DFT results

crystal; symmetry; case; functional; result
La4Ge2SSe; Imma, #74; ordering with Imma symmetry, 46% of pairs unlike; DFT-r2SCAN; energy of formation -1.70 eV/atom
VW; Cmmm; -; PBEsol+DMFT; "largest lasting moment of a d shell in the paramagnet 0.214 μB; largest instantaneous moment of a d shell 1.841 μB; mass enhancement of the quasiparticles 1.199"
plutonium trifluoride; P6_3/mmc, #194; +2.4% strain along [11-20], no Poisson relaxation; DFT-HSE06; net moment 1.25 μB/atom
SnGeO2; P4/nmm, #129; -; DFT-HSE06; computed band gap 0.58 eV